Computed values

r2SCAN gives GeHf2O8Zr (P2/m) ((001) plane strained biaxially by -1.5%) an effective mass of electrons of 0.56 m₀.